Calculated properties

Compound & Symmetry & System & Method & Remark & Result \\
\hline
4H-silicon carbide & P6$_3$mc & Si monovacancy complexed with a S-on-C substitution, 4H polytype, charge +1, spin 3/2, on the hexagonal site of Si and the quasi-cubic site of C, about Cs symmetry, nucleus: C with 4 Si at 1.88 to 1.89 Å, 2.91 Å from the atom with the most spin, mean of 2 alike & PBEsol on HSE06 geometries & a state with opposed spins is lower; the ground state is unsure & isotropic HFCC for ¹³C 5.51 MHz; ¹³C anisotropic hyperfine parameter b (A∥ = a + 2b) 2.01 MHz; Voronoi spin population of the atom 0.056 electrons \\
gaseous BCl2(AsH3) & - & name: (arsine)dichloroboron & G0W0@ωB97X-D3(BJ)//ωB97X-D3(BJ) & not checked against measurements & binding energy of occupied level 13 counted down from the HOMO, degenerate levels counted once 16.6 eV; binding energy of occupied level 14 counted down from the HOMO, degenerate levels counted once 22.5 eV; binding energy of occupied level 15 counted down from the HOMO, degenerate levels counted once 24.7 eV; binding energy of occupied level 16 counted down from the HOMO, degenerate levels counted once 25.5 eV \\
As-terminated GaAs(001)/Al$_2$O$_3$ heterostructure & - & Al atom (bonded to 4 O at 1.79 to 1.91 Å and 1 Cl at 2.32 Å; bonded to the added Cl; 2.1 Å into the amorphous Al2O3 from the interface) at an As dangling bond (backed by two Ga) with added Cl (charge 0; 0.5 Å into the GaAs from the interface) in a stack & PBEsol ΔSCF on HSE06 geometries & atoms' shifts narrowly missed their lab check; one small model of the interface; the passivant doesn't stay bonded at the defect; the defect has rebonded away from its first site; the frozen core made Al's shifts 12% off in test molecules & E$_B$ − ⟨E$_B$⟩ for Al 2p (average taken inside the amorphous Al$_2$O$_3$ without the defect) -0.13 eV; Al 2p initial-state shift with respect to the average binding energy in the interior of the amorphous Al$_2$O$_3$ without the defect 0.18 eV; final-state contribution to the Al 2p core-level shift relative to the mean line inside defect-free amorphous Al$_2$O$_3$ -0.31 eV \\
aqueous conversion of [Ta(C5H9NO2)(OH)5] (octahedral, singlet, ligand bound by 1 carboxyl O, protonated at amine N) to [Ta(C5H8NO2)(OH)4] (octahedral, singlet, ligand bound by 1 amine N and 1 carboxyl O) & - & balanced by liquid water; ligand, in any protonation state: L-prolinate & LC-ωPBE-D3(BJ)/SMD//B3LYP-D4 with no outer waters & not checked against measurements & standard Gibbs free energy change at 25 °C -22.3 kJ/mol \\
a-InZnO (In:Zn = 1:3) & - & In atom (bonded to 5 O; 2.87 Å from the defect) at interstitial H (charge -1; as a hydroxyl; nearest metals Zn at 2.5 Å, Zn at 2.6 Å, Zn at 2.7 Å, Zn at 2.7 Å and In at 2.9 Å) & LAK on r2SCAN geometries & such values missed their lab check, which had only other elements; a learned potential made the glass; it may ionize in a larger cell; metals trap two of the electrons, and in HSE06 such forms are almost never as stable as charge +1; includes a lasting rearrangement of the glass & QCC C_Q for In-115 -152 MHz \\
cleavage of the Si–O bond in the Al silicate model cluster SiF$_3$-OAl(OH)$_2$(H$_2$O) by aqueous H$_3$PO$_4$ & - & explicit solvation by 3 further H2O, 1 mol dm⁻³ etchant, by an associative mechanism & ωB97M-V/SMD//B3LYP-D4 & this method missed its lab check; the change with temperature is unreliable; the metal has fewer neighbors than in many solids, so may react far more easily than its film; the metal may hold too few waters; forms with a further bridge, which can be much lower, were left out & largest free energy barrier at 80 °C measured from the reactants or any preceding minimum 42.5 kJ/mol; log10 of the Eyring rate constant per bond (s⁻¹) at 80 °C and 1 M etchant 6.6; largest free energy barrier at 160 °C measured from the reactants or any preceding minimum 42.6 kJ/mol; log10 of the Eyring rate constant per bond (s⁻¹) at 160 °C and 1 M etchant 7.8 \\
Ge(111) with a monolayer of H (one on each outermost Ge atom) & - & etch step (*Ge)SiH2Cl + HCl(g) → *GeH + SiH2Cl2(g) (HCl breaking the last Si-Ge back bond), simulation cell of 1.25 nm² & RPBE//r2SCAN+rVV10 & not checked against measurements & binding energy of the reactant to the surface (negative if bound) 0.02 eV; ΔE$_{rxn}$ with reactants and products at infinite separation -0.73 eV; final-state energy relative to the separated reactants (products still adsorbed) -0.54 eV; desorption energy E$_{des}$ of the volatile product -0.19 eV \\
O vacancy filled by one H in amorphous In-Hf-Zn oxide, In:Hf:Zn atomic ratio 3:1:2 & - & mean value over the sites & HSE06 & a learned potential made the glass; not checked against measurements & insertion energy per H into the vacancy from H$_2$ gas, empty charge state 0, filled charge state +1, E$_F$ = CBM (negative means favourable) -0.33 eV; insertion energy per H into the vacancy from H$_2$ gas, empty charge state +2, filled charge state +1, E$_F$ = CBM (negative means favourable) -0.45 eV \\
amorphous SiO2 with 1.4 free OH per nm² & - & ligand transfer O* + SOF2 → O-SOF* + F*, which hands F to a top Si atom (originally bonded to 4 O), 1.45 nm² cell & r2SCAN+rVV10 & one patch of a glass that a learned potential made; the site is in a strained three-membered ring; the surface is metastable, as it has a lower form & new F–Si bond length in the product 1.60 Å; new S–O bond length in the product 1.62 Å \\
gallium arsenide (GaAs) & F-43m & B on Ga's site at the As core of the Lomer edge dislocation, Burgers vector 1/2⟨110⟩, line along ⟨110⟩, glide plane (001), core structure: 5/7 ring, one defect per 16.0 Å of line & r2SCAN & the crystal between the cell's cores is strongly sheared & B nearest-neighbour distance at the dislocation core (q = 0) 2.09 Å; q_Löwdin(B) at the dislocation core, defect charge q = 0 -0.42 e; lowest-energy site to core center distance (q = 0) 5.6 Å; excess Voronoi volume, in the undecorated dislocation core, of the lowest-energy site for defect charge 0 -8.6 % \\
InGaZnO$_4$ (amorphous, surface OH: 6.9 nm⁻²) & - & band of the bend of OH bonded to Ga and In (one mode per cell) at the reacting site before the step O-Si(SiCl3)Cl2* + H2O → O-Si(SiCl3)Cl(OH)* + HCl (earlier: Si2Cl6 binds at O-H and loses Cl as HCl; SiCl3 = trichlorosilyl), in-plane cell area of 1.2 nm² & rev-vdW-DF2 & not checked against measurements; one small patch, and a learned potential made the glass & IR band intensity per simulation cell (electric field along the surface normal) 1.2 km/mol \\
titanium-doped Zn$_2$SnO$_4$ (P$_{4122}$) with Ti substituting on 3.12% of Zn sites (7.7×10²⁰ cm⁻³) & - & ordered array of neutral impurities, 6 nearest-neighbor O, pure host's r2SCAN lattice, spin-orbit coupling neglected & TASK on r2SCAN geometries & the same calculation in HSE06 missed its lab check & computed carrier-induced bandgap shift at matched electron density (undoped host, uniform neutralising background) -0.028 eV; absorption-edge blueshift for the pristine host with as many added electrons and a uniform compensating background 0.858 eV; m*$_{opt}$ (undoped host + jellium, same electron concentration) 0.414 m_e; unscreened Drude plasma energy with the dopants replaced by jellium at the same free-electron density 1.60 eV \\
Ru(0001) + 1/4 ML O (hcp hollows, 2×2) & - & band of the antisymmetric Ru-O stretch of O bonded to three Ru and Ti (one mode per cell) at the reacting site after the step TiCl4 → TiCl3* + Cl*, in-plane cell area of 1.0 nm² & rev-vdW-DF2 & such values missed their lab check in r2SCAN+rVV10; the product may have lower forms & harmonic frequency ω 314 cm-1 \\
vacuum-separated ZrO$_2$ (101) slab containing 8 cation planes and constructed from the non-centrosymmetric orthorhombic structure (space group Pca2_1) & - & biaxially strained by +1.5%, positive and negative faces capped with OH⁻ and H⁺ respectively, 1 of each per 38 Å² cell, polar axis [001] & LDA on r2SCAN+rVV10 geometries & not checked against measurements; the bare film is only metastable & energy of reaction of the pristine film with H$_2$O, per charge pair formed on its faces (negative if exothermic) -2.962 eV \\
hafnium silicate (HfSiO$_4$) & I4$_1$/amd & Si-on-Hf antisite complexed with a F-on-O substitution, charge +2, spin 1/2, about C1 symmetry, nucleus: Hf with 8 O at 2.05 to 2.56 Å, 2.15 Å from the atom with the most spin & HSE06 & - & Voronoi spin population of the atom -0.011 electrons; net p-electron spin within the atom's projector augmented-wave sphere -0.001 electrons; atomic d spin population ρ$_d$ (PAW sphere) -0.010 electrons \\
a-GaZnO (Ga:Zn = 1:1) & - & Zn atom (bonded to 3 O; to 4 O without the defect; 1.89 Å from the defect) at an O vacancy (charge 0; the missing O was bonded to 1 Ga and 3 Zn; nearest metals Zn at 1.6 Å, Zn at 1.6 Å, Zn at 1.9 Å, Ga at 2.2 Å and Ga at 3.2 Å) & r2SCAN & not checked against measurements; a learned potential made the glass; with the core hole its sign may differ & Zn 1s XPS binding energy shift (initial-state approximation) referenced to the mean of all Zn sites in the defect-free film 0.64 eV; initial-state zinc 1s core-electron binding energy minus that of the same atom without the defect 0.74 eV \\
aminated monoclinic HfO2(001), with 3.8 bridging NH2 and 3.8 bridging OH per nm² & - & surface Hf atom (bonded to 5 O, and to 2 O of the adsorbate; 1.3 Å below the adsorbate-free surface's top heavy atom) beside reacted CO2 (turned into CH2NO2 (with NH2 from the slab, on Hf)), coverage 0.95 per nm² & PBEsol ΔSCF on r2SCAN+rVV10 geometries & its lab check passed, but had no case like this; the surface is metastable, as it has a lower form; other products may be lower; less sure for a transition metal in a compound & ΔBE(Hf 4f7/2) vs. the substrate peak -0.01 eV \\
amorphous In-Ga oxide (In:Ga = 1:1) & - & H atom (neighbours Ga at 1.77 Å (which has 4 O), In at 2.14 Å (5 O), In at 2.30 Å (6 O); nearest O at 2.39 and 2.44 Å) at interstitial H (charge -1; as H on metal; nearest metals Ga at 1.8 Å, In at 2.1 Å, In at 2.3 Å, In at 3.0 Å and Ga at 3.3 Å) & r2SCAN & such values missed their lab check, which had only other elements; a learned potential made the glass; usually not the lowest form at this charge & ²H NMR quadrupolar coupling parameter C_Q 0.032 MHz; EFG asymmetry parameter η 0.80 \\
H-terminated Si$_{0.5}$Ge$_{0.5}$(100)-(2×1) (one H per dimer atom) & - & band of the bend of GeH bonded to Ge and two Si (mixed with the bend of GeH bonded to three Si; 2 modes per cell) at the reacting site before the step Si-H* + MoO2Cl2 → Si-MoO2Cl* + HCl, in-plane cell area of 1.2 nm² & rev-vdW-DF2 & not checked against measurements; one random arrangement of the alloy & IR band intensity per simulation cell (electric field along the surface normal) 0.1 km/mol \\
a-InZnO (In:Zn = 1:5) & - & O atom (bonded to 4 Zn; 2.65 Å from the defect) at interstitial H (charge -1; as a hydroxyl; nearest metals Zn at 2.4 Å, Zn at 2.4 Å, Zn at 2.6 Å, Zn at 2.8 Å and In at 2.9 Å) & r2SCAN & not checked against measurements; a learned potential made the glass; it may ionize in a larger cell; metals trap two of the electrons, and in HSE06 such forms are almost never as stable as charge +1; without the cell's charged background, about 0.2 eV higher per unit of positive charge; with the core hole its sign may differ & O 1s XPS binding energy shift (initial-state approximation) referenced to the mean of all O sites in the defect-free film 0.04 eV; initial-state oxygen 1s core-electron binding energy minus that of the same atom without the defect 0.13 eV \\
gaseous Hf(OH)2Cl2 & - & - & ωB97X-D3(BJ) & - & dipole moment 3.84 D \\
Sn diffusion along the Σ5(210)[001] STGB in fcc Rh & - & - & RPBE & the same calculation in r2SCAN missed its lab check & E$_{seg}$ relative to the most stable bulk Rh site (negative = bound) -0.59 eV \\
iridium monosilicide (IrSi) & Pnma & La diffusion by exchange with a vacancy, at a Si lattice site with a paired Si vacancy, cell axes ordered b < a < c & RPBE on r2SCAN geometries & the same calculation in r2SCAN missed its lab check; may not be converged with the cell's size; an upper bound & Q at fixed vacancy concentration -0.35 eV \\
a-GaZnO (Ga:Zn = 2:1) & - & Ga atom (bonded to 4 O at 1.82 to 1.86 Å) (the 3rd highest in coupling of 4 such), quenched, defect-free, sample ID 8 & r2SCAN & such values missed their lab check; a learned potential made the glass; the sign means little, as η is near 1 & nuclear quadrupole coupling constant C_Q of ⁷¹Ga -11.1 MHz; EFG asymmetry parameter η 0.97 \\
bare WC(0001), ending in W & - & ordered monolayer of the carboxylic acid C7H6O2 (R-COOH → RCOO* + ½ H2, R = phenyl), 4.55 molecules/nm², 2 per cell & BEEF-vdW on rev-vdW-DF2 geometries & not checked against measurements & per-molecule reaction energy ΔE$_r$ (from the uncoated surface and gaseous reactant, ΔE$_r$ < 0 favorable) -1.98 eV; bare-substrate work function 5.11 eV \\
In at an Nb site in a-NbN & - & averaged over the different sites & RPBE on r2SCAN geometries & not checked against measurements; a learned potential made the glass; some hops end in hardly any well; sites were chosen for an easy hop of the host's atom & hopping barrier to a neighbouring vacant Nb site 0.58 eV \\
amorphous Ga$_2$O$_3$ (a-Ga$_2$O$_3$) & - & O atom (neighbours Ga at 1.83 Å (which has 4 O), Ga at 1.88 Å (4 O), Ga at 1.90 Å (4 O); 3.37 Å from the defect) at an O vacancy holding one H (charge -1; as H on metal; the missing O was bonded to 3 Ga; nearest metals Ga at 1.9 Å, Ga at 2.0 Å, Ga at 2.2 Å, Ga at 3.0 Å and Ga at 3.2 Å) & r2SCAN ΔSCF & not checked against measurements; a learned potential made the glass; metals trap two of the electrons; without the cell's charged background, about 0.2 eV higher per unit of positive charge & ΔBE(O 1s) relative to the O mean in the defect-free film 0.37 eV \\
HZO (HfZrO$_4$) & Pc & W-on-Hf substitution complexed with a Si-on-Hf substitution, polar orthorhombic phase, Hf and Zr in alternate (001) planes, charge -1, spin 3/2, about C1 symmetry, nucleus: W with 6 O at 2.06 to 2.18 Å, part of the defect and with the most spin & HSE06 & - & Voronoi spin population of the atom 2.202 electrons; atomic s spin population ρ$_s$ (PAW sphere) 0.132 electrons; net p-electron spin within the atom's projector augmented-wave sphere 0.006 electrons; atomic d spin population ρ$_d$ (PAW sphere) 2.024 electrons; atomic f spin population ρ$_f$ (PAW sphere) 0.002 electrons \\
PZT 50/50 (Pb$_2$ZrTiO$_6$) & R3m & Sr-on-Pb substitution, 3a site, CN = 9 (O), d$_{avg}$ = 2.77 Å & HSE06 & this charge state isn't settled & d$_{NN}$(Sr–O) at q = +4 2.56 Å; displacement of Sr from the lattice site in charge state +4 0.23 Å; d$_{NN}$(Sr–O) at q = 0 2.63 Å; displacement of Sr from the lattice site in charge state 0 0.17 Å \\
initially bare Ag(111), after adsorbing 20.8 F per nm² & - & reaction HF(g) → F(surface) + 1/2 H2(g), 0.86 nm² cell & r2SCAN+rVV10 & this method missed its lab check; a rebuilt layer, which a real surface needn't reach & cumulative average reaction energy up to this coverage, starting from zero 0.20 eV \\
the aqueous equilibrium [RuO(OH)4] + C2H5NO2 ⇌ [RuO3(C2H5NO2)(H2O)] + H2O & - & ligand, in any protonation state: glycinate & r2SCAN-D4/SMD//B3LYP-D4 with no outer waters & not checked against measurements, and ωB97M-V/SMD's mean absolute error on binding constants is 9.3 log units & decadic logarithm of K$_{eq}$ at 25 °C -0.8 \\
amorphous In$_2$O$_3$ (a-In$_2$O$_3$) & - & In atom (with a share of the trapped electrons; neighbours O at 2.15, 2.20, 2.22, 2.32 and 2.48 Å; nearest metal In at 2.82 Å; 3.98 Å from the defect) at interstitial H (charge -1; as a hydroxyl; nearest metals In at 2.5 Å, In at 2.6 Å, In at 2.7 Å, In at 2.8 Å and In at 2.9 Å) & LAK ΔSCF on r2SCAN geometries & not checked against measurements; a learned potential made the glass; it may ionize in a larger cell; metals trap two of the electrons, and in HSE06 such forms are almost never as stable as charge +1; includes a lasting rearrangement of the glass; without the cell's charged background, about 0.2 eV higher per unit of positive charge & ΔBE(In 3d) relative to the In mean in the defect-free film -0.11 eV \\